DFT results

r2SCAN+rVV10 on rescaled rev-vdW-DF2 geometries gives subsurface interstitial F under the stepped Mo(321) surface (the most weakly bound atom of an adsorbed layer of 10.8 F atoms/nm² (6 per cell), with the others left on the surface, most stable site 2.15 to 4.3 Å deep) (remark: the same calculation in rev-vdW-DF2 missed its lab check on pure metals) an E<sub>rel</sub> with respect to F_ads of 5.39 eV.